| crystal | system | method | remark | result |
|---|---|---|---|---|
| Mg on W's site in amorphous W64B20N16 | mean over sites | r²SCAN | not checked against measurements; a learned potential made the glass; some hops end in hardly any well; only 2 sites gave a value; sites were chosen for an easy hop of the host's atom | migration barrier into a neighboring W vacancy 0.30 eV; activation energy of the vacancy hop relative to that of W itself (difference in barriers minus vacancy binding) -1.15 eV |
| substitutional Ge on the W site in amorphous WSi₂ | mean value over the sites sampled | RPBE on r²SCAN geometries | not checked against measurements; a learned potential made the glass; other atoms move most in some hops; sites were chosen for an easy hop of the host's atom | migration barrier into a neighboring W vacancy 0.62 eV |
| substitutional Ga on the W site in amorphous WSi₂ | mean value over the sites sampled | RPBE on r²SCAN geometries | not checked against measurements; a learned potential made the glass; sites were chosen for an easy hop of the host's atom | migration barrier into a neighboring W vacancy 0.58 eV |